Formula, Space group, System, Method, Remark, Result
LaCuSb, P63/mmc, -, PBEsol, -, mean ρ0 × λ over crystal directions 15.51 10⁻¹⁶ Ω m²; in-plane ρλ product 14.16 10⁻¹⁶ Ω m²; ρ0λ along c 19.13 10⁻¹⁶ Ω m²; Poisson's ratio νH in the Hill approximation 0.258; longitudinal sound velocity vl (polycrystalline) 4.402 km s⁻¹; isotropic aggregate VS 2.514 km s⁻¹
AlGa, P-6m2, -, HSE06, -, calculated electronic band gap 0.0 eV
Sn2O3, C2/m, -2% (001) biaxial strain, MACE-MPA-0+D3(BJ) (machine-learned potential), -, frequency of the lowest Γ-point optical mode (negative values denote imaginary frequencies) 65.39 1/cm
TiNbPt6, P4/mmm, -, r2SCAN, -, ρ(300 K) 50 micro-ohm cm
ReNi5, Cmmm, -, MACE-MPA-0 (machine-learned potential), without LO-TO splitting, top zone-centre optical mode 254 1/cm
ordered Sn0.125Ge0.25Si0.625, Pmm2, -1.2% (100) biaxial strain, LDA, without LO-TO splitting, top zone-centre optical mode 477 1/cm
Ni3Sn-type Sc3In, -, -, PBEsol, -, density of states within about 0.2 eV of the Fermi energy 1.920 states/eV per atom
Ca2HgP2, I4/mmm, -, SOGGA, -, enthalpy of formation -0.8 eV atom⁻¹